Calculations on the (100) surface of KMnTe2 (I-4m2) (10.7 Å film) with vdW-DF-C09 yield a work function Φ of 3.5 eV.
Calculations on a (11-20)-oriented surface of TiAuAl (P-6m2) (4.3 Å thin film) with MS-B86bl yield a work function Φ of 4.5 eV.
Calculations on a (11-20)-oriented surface of SrPdNiZn (R3m) (6.4 Å thin film) with DFT-LDA yield a work function Φ of 3.3 eV.
With BEEF-vdW, we obtain for a (001)-oriented surface of Mg2Ni4C (I4_1/amd) (11.2 Å thin film) a work function Φ of 4.1 eV.
Calculations on a (110)-oriented surface of L21 TiFe2Ga (6.1 Å thin film) with DFT (PBEsol) (remark: doubtful) yield a work function Φ of 4.7 eV.
Calculations on the (110) surface of Sc3Zn4Al2 (C2/m) (7.7 Å film) with TM yield a work function Φ of 4.1 eV.
With r2SCAN meta-GGA, we obtain for the (100) surface of WCoNi2 (I4/mmm) (3.5 Å film) (remark: doubtful: the cells may be in different spin or electronic states, so their differences needn't come from the stated change) a work function Φ of 4.8 eV.
With BEEF-vdW, we obtain for a (100)-oriented surface of V3Mo4 (I4/mmm) (7.6 Å thin film) a work function Φ of 4.1 eV.
With r2SCAN meta-GGA, we obtain for a (11-20)-oriented surface of TaNb2VC2 (P3m1) (4.6 Å thin film) (remark: doubtful) a work function Φ of 3.4 eV.
With DFT-LDA, we obtain for a (100)-oriented surface of Ca6ZnGa (I4/mmm) (7.8 Å thin film) a work function Φ of 2.9 eV.
With DFT-LDA, we obtain for a (110)-oriented slab of MgY2Sc (~7 Å thick, outermost Mg replaced by Ag) a work function Φ of 3.2 eV.
With DFT (PBEsol), we obtain for a (110)-oriented slab of HfIrSn (~9 Å thick, outermost Ir replaced by Pt) a work function Φ of 4.4 eV.
Calculations on a freestanding sheet of SnSi4C3Ge2 (Imm2) (1L nanosheet) with rev-vdW-DF2 (remark: doubtful) yield a work function Φ of 4.3 eV.
Calculations on a (110)-oriented surface of Ir4Co (I4/m) (8.4 Å thin film) with DFT (PBEsol) yield a work function Φ of 5.3 eV.
With DFT-LDA, we obtain for a (10-10)-oriented surface of Zr3Pt2PdZn3 (P-62m) (18.6 Å thin film) a work function Φ of 3.8 eV.
With r2SCAN+D4, we obtain for an iodine-for-sulfur substitution in a sheet of GaSF (1/12 substitution) (remark: doubtful) a work function Φ of 3.0 eV.
With DFT (PBEsol), we obtain for a (110)-oriented surface of MoIr (P4/mmm) (9.7 Å thin film) a work function Φ of 4.7 eV.
Calculations on a (001)-oriented surface of Au3CuIn (P2_1/c) (12.5 Å thin film) with HSE06 hybrid DFT yield a work function Φ of 4.5 eV.
Calculations on a (110)-oriented slab of Mg3Ir2Ag (~11 Å thick, indexed on the ordered crystal's axes) with DFT-LDA yield a work function Φ of 4.6 eV.
With DFT (PBEsol), we obtain for a (11-20)-oriented surface of V4AuAsN2 (P-6m2) (4.5 Å thin film) a work function Φ of 4.4 eV.
Calculations on a (10-11)-oriented surface of VSn (P6/mmm) (7.6 Å thin film) with r2SCAN meta-GGA yield a work function Φ of 4.5 eV.
With SOGGA, we obtain for the (110) surface of Sc3Te4 (C2/m) (7.8 Å film) a work function Φ of 4.1 eV.
Calculations on a (110)-oriented surface of V2Ir3Al (P4/mmm) (5.9 Å thin film) with DFT (PBEsol) yield a work function Φ of 4.9 eV.
Calculations on a neutral Se-on-As antisite in a sheet of MnAsSe4 (36-atom cell) with DFT-LDA yield a work function Φ of 5.6 eV.
Calculations on a (311)-oriented surface of Cu3Au-type TaIr3 (3.5 Å thin film) with MS-PBEl yield a work function Φ of 4.6 eV.
Calculations on a (111)-oriented slab of Cu3Sn (slab thickness of about 9 Å) with r2SCAN meta-GGA yield a work function Φ of 4.7 eV.
Calculations on a freestanding sheet of FeCuO (P4/nmm) (2-layer) with HSE06 hybrid DFT (remark: not the ground state; doubtful) yield a work function Φ of 4.0 eV.
Calculations on a (001)-oriented surface of TiGe (Cmcm) (12.8 Å thin film) with r2SCAN+SOC yield a work function Φ of 4.0 eV.
With HSE06 hybrid DFT, we obtain for a (110)-oriented surface of TaW4Ir5 (P4/mmm) (3.9 Å thin film) a work function Φ of 4.6 eV.
With r2SCAN meta-GGA, we obtain for a (110)-oriented surface of CoPtNi3Al3 (P4mm) (6.0 Å thin film) a work function Φ of 5.0 eV.
With DFT (PBEsol), we obtain for a (110)-oriented surface of V3Mo (Fm-3m) (8.5 Å thin film) a work function Φ of 4.8 eV.
Calculations on a (100)-oriented surface of Mg5In (Amm2) (6.5 Å thin film) with TM yield a work function Φ of 3.4 eV.